First-principles data

| Formula | Space group | System | Theory | Result |
|---|---|---|---|---|
| Co2Si-type Ni2Ge | - | (100) slab, 7.7 Å thick film | PBE | mean distance to the nearest neighbour 2.375 Å; distance between the film's outermost nuclei 6.629 Å; shortest distance between two atoms 2.327 Å |
| RhCoAl2 | P4/mmm | (110) slab, 4.2 Å thick film | PBE | theoretical band gap 0.0 eV |